Calculations on Li2Ba2UN4 (C2/m) with r²SCAN shifted to the HSE06 gap yield a n (λ = 589 nm, E at 16° to c) of 2.88, a nb(589 nm) of 3.23 and a 589 nm refractive index along an indicatrix axis inclined at 37° to a of 3.33. Calculations on La10As3Se7 (C2/m) with r²SCAN+rVV10 yield a La-5d N(EF) per eV per La atom of 0.67, a La-4f N(EF) per eV per La atom of 0.15, an As-4s N(EF) per eV per As atom of 0.002, an As-4p N(EF) per eV per As atom of 0.088 and a Se-4p N(EF) per eV per Se atom of 0.054. Calculations on Cs2LiNp3O12 (R-3m) with HSE06 yield a calculated bandgap energy of 2.74 eV. When SiO2 (amorphous) is measured, the electron mass is 0.5 m_e (film, tunnelling effective mass, thermally grown thin oxide, Fowler-Nordheim tunnelling). With r²SCAN, we obtain for SiO2 (Pmmn) a me* along a of 0.59 m0, an effective mass of electrons along the crystallographic c axis of 0.65 m0 and an electron effective mass along [010] of 0.67 m0. Calculations on ZrPdAl2 (Cmcm) with r²SCAN yield a per-atom electron population of the occupied Zr(4d) states of 3.0, an occupied Zr 4d band center relative to the Fermi level of -2.28 eV, a per-atom electron population of the occupied Pd(4d) states of 9.2, an occupied Pd 4d band center relative to the Fermi level of -4.43 eV, a per-atom electron population of the occupied Al(3p) states of 2.3 and an occupied Al 3p band center relative to the Fermi level of -3.37 eV. With r²SCAN, we obtain for Sc2Zr2Co3 (I2_13) a net magnetization of 0.00 μB per atom. Calculations on Sr2InZrS5 (Cmc2_1) with r²SCAN yield a first-order pressure coefficient of the electronic gap of -1.3 meV/GPa, a calculated volumetric deformation potential of the energy gap of 0.06 eV, a calculated change in the smallest direct energy gap per unit volumetric strain of 0.10 eV and a bulk modulus B of 47.8 GPa. With r²SCAN, we obtain for La6Mg5Sb (Cmmm) a V/N of 31.2 Å³ per atom. Calculations on NiRu2Pt2 (I4/mmm) with r²SCAN yield a ħω_p of 6.47 eV, a Fermi-surface rms average of vF of 4.62 ×10⁵ m/s, an electrical resistivity times electron MFP of 5.89 ×10⁻¹⁶ Ω m², a lowest plasma frequency ωp of 4.77 eV, a largest principal plasma frequency of 7.17 eV and a product of resistivity and electron mean free path along the most favourable axis of 4.79 ×10⁻¹⁶ Ω m². Calculations on C12H8AgN3O3S (P-1) with r²SCAN+rVV10 shifted to the HSE06 gap yield a static refractive index n(0) of 1.93, an optical dielectric constant of 3.74, a n(589 nm) of 2.01, a birefringence in the long-wavelength limit of 0.479, a refractive-index anisotropy at 589 nm of 0.574 and an Abbe no. of 14. Calculations on Ti10Sn6Sb (P-31m) with r²SCAN yield a maximum sphere-projected spin moment of 0.44 Bohr magnetons. With r²SCAN, we obtain for Cu2Au3In (Cmmm) a per-atom electron population of the occupied Cu(3d) states of 9.8, an occupied Cu 3d band center relative to the Fermi level of -2.55 eV, a per-atom electron population of the occupied Au(5d) states of 9.7, an occupied Au 5d band center relative to the Fermi level of -4.92 eV, a per-atom electron population of the occupied In(5s) states of 1.3 and an occupied In 5s band center relative to the Fermi level of -6.31 eV. With GW (G0W0@r²SCAN), we obtain for ordered AgGa0.5Al0.5O2 (P-3m1) a calculated bandgap energy of 2.49 eV. Calculations on Ge2SiSe4 (P2_1/c) with r²SCAN+rVV10 yield a mean Bader effective charge QB of Ge of 0.73 e, a mean Bader effective charge QB of Si of 2.22 e and a mean Bader effective charge QB of Se of -0.92 e. Calculations on Ba2HfO4 (Pbam) with r²SCAN yield a ⟨V_Bader⟩(Ba) of 23.1 Å³, a ⟨V_Bader⟩(Hf) of 10.7 Å³ and a ⟨V_Bader⟩(O) of 15.2 Å³. With r²SCAN, we obtain for Ba2Co2Ge2C (P-1) a stiffness coefficient c44 of 27.8 GPa, a stiffness coefficient c55 of 20.6 GPa, a stiffness coefficient c66 of 28.5 GPa, a stiffness coefficient c14 of -4.4 GPa, a stiffness coefficient c15 of -3.9 GPa and a stiffness coefficient c16 of -13.3 GPa.